Q: What does r2SCAN ΔSCF on r2SCAN+rVV10 geometries give for an O atom (in O3Ru; bonded to Ru, and to Si of the surface) of reacted RuO4 (split into O3Ru (on Ge and Si) and O (on Si)) on dimerized (100) surface of Si₀.₅Ge₀.₅ with (2×1) periodicity and one hydrogen atom adsorbed on each dimer atom (surface coverage 0.82 nm⁻²) (remark: its lab check passed, but had no case like this; one random arrangement of the alloy; other products may be lower)?
A: The binding energy E_b of the oxygen 1s level with respect to the vacuum level of the surface without adsorbates (calibrated to one measured line) is 535.18 eV.

Q: What does r2SCAN+rVV10 give for NaCl-type ZnO with Mg substituting 25% of the cations (0 GPa, Zn₃₆Mg₁₂O₄₈ quasirandom supercell, single configuration) (remark: this method missed its lab check)?
A: The energy referenced to the wurtzite polymorph is 50.1 meV per formula unit.